{"formula": "Ca6Ni5O15", "sg": "P21, no. 4", "xc": "r2SCAN+U and HSE06", "remark": "signs depend on the cell's orientation", "piezoelectric stress coefficient (e14) [C/m²]": 0.02, "piezoelectric stress coefficient (e16) [C/m²]": -0.13, "piezoelectric stress coefficient (e21) [C/m²]": -0.01, "piezoelectric stress coefficient (e22) [C/m²]": 0.26, "piezoelectric stress coefficient (e23) [C/m²]": -0.12, "piezoelectric stress coefficient (e25) [C/m²]": -0.09}